[r2SCAN meta-GGA] scandium niobium vanadium silicide Sc4NbV3Si4 [I-42m] (remark: doubtful: the cell and its end members may not have kept one structure): energy relative to the composition-weighted average of ScNbSi and ScVSi in their P4/nmm forms = 5.675 meV per atom